Simulation summary

Cd₃Mg₃S₅Se (#25) / DFT (PBE) / theoretical minimum direct band gap 1.047 eV
Hf₃SSe₅ (#146), +1% (0001) biaxial strain / r2SCAN+D3(BJ) / effective mass of electrons 0.55 m0